## the reaction RhCl(CO)2* → RhCl(CO)* + CO* on Rh(111) precovered with 15.9 Zn per nm², 1.01 nm² cell
rev-vdW-DF2 results
remark: this method missed its lab check on clean surfaces' barriers; it may split as it lands
activation barrier from the adsorbed reactant: 0.95 eV

## CHC(C)O* dissociation into CCO* and CH* on Ir(100)
optB88-vdW//rev-vdW-DF2 results
remark: the same calculation in rev-vdW-DF2 missed its lab check
activation barrier from the adsorbed reactant: 0.75 eV

## Si₂H₆* → SiH₃SiH₂* + H* on Ru(101̄5) precovered with 5.9 Si/nm², simulation cell of 1.35 nm² in the surface plane
rev-vdW-DF2 results
remark: this method missed its lab check on clean surfaces' barriers; an adsorbate has partly split; an adsorbed state may be short-lived; it may split as it lands
activation barrier from the adsorbed reactant: 0.01 eV

## H₂O* → OH* + H* on ethylbenzene-precovered Mo(321) (1.2 molecules/nm²), 1.67 nm² cell, PhEt: ethylbenzene
rev-vdW-DF2 results
remark: this method missed its lab check on clean surfaces' barriers
activation barrier from the adsorbed reactant: 0.43 eV
reverse activation barrier from the separately adsorbed products: 2.17 eV